HISS predicts that half-Heusler MgCuSb (F-43m) has a density of states within about 0.2 eV of the Fermi level of 0.067 states/eV per atom.
DFT-PBEsol gives tetragonal CuPt<sub>4</sub> (I4/m) (ε<sub>biax</sub> = -1.6% in the (001) plane) a density of states within about 0.2 eV of the Fermi level of 1.244 states/eV per atom, an energy relative to the unstrained cell of 4.956 meV/atom and a mean in-plane stress, positive in tension of -3.795 GPa.